Simulation summary

Formula	Method	Remark	Reaction energy at infinite separation of the adsorbed species [eV]
loss of one H atom from adsorbed CH3C(CH)CHC(CH2)CH2 to the Ru(10-15) surface, leaving CH3C(C)CHC(CH2)CH2* and H*	r²SCAN+rVV10//rev-vdW-DF2	not checked against measurements	-0.80
Mo(321): cyclo[C(CHCH3)CHCHCHCHCH]* → cyclo[C(CHCH2)CHCHCHCHCH]* + H*	rev-vdW-DF2	not checked against measurements	-0.49